Simulation summary

We ran r²SCANh on Al2In2PAsSb2 (space group Amm2, #38) and found that its energy of mixing ΔE_mix (reference states: Al4PAsSb2 and In4PAsSb2, both in space group Amm2) is 10.02 meV per atom.